Computed values

With HISS, we obtain for an O vacancy with added NH near the interface of amorphous HfO2 on amorphous SiO2 (0.3 Å into the amorphous HfO2 from interface 1) (remark: one site in one model; a lower structure may be missing; not checked against measurements) a passivation reaction energy, atom exchange with N2 and H2 molecules, negative for an exothermic reaction, with the Fermi level at mid-gap of amorphous HfO2 of -1.79 eV and a NH3 passivation energy with H2 as by-product, negative when exothermic, Fermi level mid-gap in amorphous HfO2 of -0.57 eV.
With HSE06 hybrid DFT, we obtain for the (Mg_Al + N_O) complex in theta-Al2O3 (most favourable atomic arrangement for each defect charge) (remark: the supercell may bias an open shell's anisotropy; not checked against measurements) a strain derivative of the defect formation energy, dE_f/dε, for biaxial tension in the (001) plane, q = +1, E_F at the VBM of -131 meV/% and a first derivative of the defect formation energy with respect to tensile strain, [100] uniaxial stress, q = +1, Fermi level pinned at the top of the valence band of 32 meV/%.
Calculations on gaseous CoEt(CO)4⁺ (doublet, cation of: tetracarbonyl(ethyl)cobalt) with ωB97X-D3(BJ) yield a Hirshfeld partial charge on cobalt of 0.12 e, a Hirshfeld fragment charge of C2H5 of 0.08 e, a lowest CO ligand charge (Hirshfeld) of 0.19 e, a highest q_Hirshfeld among the carbonyl ligands of 0.21 e, a Hirshfeld atomic spin population of cobalt of 1.05 and a spin population (Hirshfeld) of the ethyl fragment of -0.11.
With rev-vdW-DF2, we obtain for AlCpCl adsorbed on Al/Cu-terminated η2-CuAl(001) (axes b < c < a) a Bader charge on the adsorbate (net) of -0.01 e, a ΔΦ upon adsorption (1 adsorbate per 1.23 nm²) of -0.38 eV and a highest harmonic vibrational frequency of the adsorbate of 3155 cm⁻¹.
Calculations on the etch step (*Si)2(*SiI)SiI + NH3(g) → (*Si)2(*SiI)Si(NH2) + HI(g) (NH3 replacing I) on I/Si(100)-(2×1) with I-Si-Si-I dimers (supercell cross-section 1.18 nm²) with RPBE//r²SCAN+rVV10 (remark: r2SCAN+rVV10 missed its lab check on barriers; a higher saddle may lie on the way; includes the strain of a crowded layer) yield an E(TS) − E(adsorbed reactants) of 1.15 eV, a transition-state energy relative to the separated reactants of 1.14 eV and an activation barrier in the backward direction from an intermediate of 1.27 eV.
Calculations on an O atom (bonded to 1 In and 2 Zn at 1.92 to 2.07 Å) in a-InZnO (In:Zn = 1:1) (pristine, quenched model 7) with LAK on r²SCAN geometries (remark: such values missed their lab check; a learned potential made the glass) yield a ¹⁷O quadrupolar coupling constant C_Q of 4.11 MHz.
Calculations on the reaction O-Sn(iPr)(NMe2)2* + H2O → O-Sn(iPr)(NMe2)(OH)* + HNMe2 (co-reactant's ligand exchange; following O-H* + Sn(iPr)(NMe2)3 → O-Sn(iPr)(NMe2)2* + HNMe2; the grafted Sn is bonded to one O and one OH of the surface) on hydroxylated wurtzite ZnO(0001) surface with a bridging OH density of 5.6 nm⁻² (periodic surface cell, 1.08 nm²) with HSE06-D3(BJ)//r²SCAN+rVV10 (remark: not checked against measurements; the polar slab has an unscreened field) yield an E_ads before reaction (negative = bound) of -1.17 eV, an E_rxn (separated products vs. separated reactants) of -0.01 eV, an energy of reaction from isolated reactants to isolated products, at the best site identified of -0.94 eV, a reaction energy ΔE, separated reactants → adsorbed products (before desorption) of -0.90 eV and a desorption energy of the gaseous product of 0.88 eV.
Calculations on S on O's site next to a vacancy of O in anatase TiO2 (space group I41/amd) (in the lowest form on its migration path) with DFT (PBEsol) (remark: a rival form or path lies close; not checked against measurements) yield a ΔV_rel (q = +2, E_F = E_V) of 12.0 Å3 and a relaxation volume at charge +2, Fermi level at the bottom of the conduction band of 9.6 Å3.
With r²SCAN+rVV10, we obtain for the reaction Br* + H* → HBr(g) (recombinative desorption) at two neighbouring top atoms (Ge-Br and Sn-H) on Ge(111) with H termination away from the reaction site (periodic surface cell, 1.25 nm²) (remark: not checked against measurements) a net reaction energy to the desorbed, separated products of 2.16 eV.
With HSE06 hybrid DFT, we obtain for Ca on Al's site next to Hf on Al's site in wurtzite AlN (space group P63mc) (in its lowest form at each charge) (remark: not checked against measurements) a Fermi level above E_V at which the stable charge state changes between 0 and -1, for a hydrostatic volume change of -1.5% of 5.364 eV, a Fermi level above E_V at which the stable charge state changes between 0 and -1, for a hydrostatic volume change of +1.5% of 5.285 eV, a thermodynamic transition level ε(0/-1) relative to the valence band maximum under -2% biaxial strain in the (001) plane of 5.550 eV, a thermodynamic transition level ε(0/-1) relative to the valence band maximum under +2% biaxial strain in the (001) plane of 5.079 eV, an ε(0/-1) − E_VBM for the lowest-energy orientation under [100] uniaxial stress at -1% strain of 5.363 eV and an ε(0/-1) − E_VBM for the lowest-energy orientation under [100] uniaxial stress at +1% strain of 5.276 eV.
Calculations on the gas-phase dissociative ionization e⁻ + ScCp2Br → ScCpBr⁺ + Cp + 2 e⁻ with PBE0-D3(BJ)//ωB97X-D3(BJ) (remark: not checked against measurements) yield a 0 K thermochemical threshold energy of 10.14 eV.
With r²SCAN with HSE06 band edges, we obtain for Fe on Y's site in YAG (Y3Al5O12) (space group Ia-3d) (remark: such peaks were too low in GaN; this method missed its lab check on levels) a vertical emission energy for radiative hole capture by the -1 state of 2.51 eV.
With ωB97M-V//ωB97X-D3(BJ), we obtain for the reactant-side complex in the gas-phase protolytic ligand exchange TaCl5 + CH3C(O)OH → Ta(CH3C(O)O)Cl4 + HCl (singlet spin state) (remark: not checked against measurements) an enthalpy relative to the separated reactants at 298 K of -101.0 kJ mol⁻¹.
With RPBE at r²SCAN's lattice, we obtain for the (B_Si + B_Si) complex in 4H-SiC (space group P63mc) (4H, q = 0, C1 defect symmetry) a d_min(B–C) at the defect of 1.615 angstrom and a mean bond length d_B–C over 3 bonds of the defect B whose shortest bond to C is the longer of the two of 1.638 angstrom.
With r²SCAN+rVV10, we obtain for a nonpolar o-phase (Pbcn) Hf0.5Zr0.5O2 (011) film with 8 layers of metal ions and vacuum on both sides (Miller indices referred to a 4.9 × 5.7 × 5.2 Å cell, alternating Hf and Zr planes, 3 H2O adsorbed per 38 Å² cell on each surface) (remark: not checked against measurements; sensitive to the arrangement of H) a cation Bader charge averaged over cation layer 1 (layer 1 at the face with the higher vacuum level) of 2.69 e, a cation Bader charge averaged over cation layer 2 (layer 1 at the face with the higher vacuum level) of 2.67 e, a cation Bader charge averaged over cation layer 3 (layer 1 at the face with the higher vacuum level) of 2.68 e, a cation Bader charge averaged over cation layer 4 (layer 1 at the face with the higher vacuum level) of 2.68 e, a cation Bader charge averaged over cation layer 5 (layer 1 at the face with the higher vacuum level) of 2.68 e and a cation Bader charge averaged over cation layer 6 (layer 1 at the face with the higher vacuum level) of 2.68 e.
With PBEsol on r²SCAN geometries, we obtain for La dissolved in Ti (space group P63/mmc) (remark: the same calculation in r2SCAN missed its lab check on differences between solutes) an equilibrium activation energy for diffusion by the vacancy mechanism, relative to its most stable site of 2.30 eV.